Calculated properties

1. Ag2MgP2S6 (C2/c): r²SCAN + SOC r²SCAN bandgap including SOC 2.92 eV